DFT results

| Formula | Theory | Result |
|---|---|---|
| Fm-3m ZrO2(110) on P63/mmc Mg3BN3(10-10) | r²SCAN+rVV10 with HSE06 band edges | VBO (ZrO₂ relative to Mg₃BN₃) -1.85 eV; CBO (ZrO₂ relative to Mg₃BN₃) 0.564 eV |
| P63mc AlN(11-20) on C2/c SnNb2O6(100) | r²SCAN+rVV10 with HSE06 band edges | VBO (AlN relative to SnNb₂O₆) -0.0705 eV; CBO (AlN relative to SnNb₂O₆) 3.09 eV |